First-principles data

Q: What does DFT-PBEsol give for MoW2C3 (space group P-6m2)?
A: The density of states within about 0.2 eV of the Fermi energy is 0.171 states/eV per atom.